Calculated properties

Within rev-vdW-DF2, the MoF$_{5}$* + Si* → MoF$_{4}$* + SiF* step on Si-terminated tetragonal MoSi$_{2}$(112) bearing a Si precoverage of 16.9 atoms per nm² (slab area 1.24 × 10⁻¹⁴ cm² per cell) (remark: the layer has a lower arrangement that the search missed; the surface itself rearranges; the layer rearranges into a lower form than its reference) is found to have a breaking Mo-F bond distance at the TS of 3.20 angstrom, a F···Si distance in the TS geometry (bond making) of 2.30 angstrom, an imaginary frequency of the transition state (magnitude, rigid slab) of 159 cm-1, a Q$_{ads}$^TS (Bader, net) of -1.66 e and a ΔZPE‡ (forward) of -0.02 eV.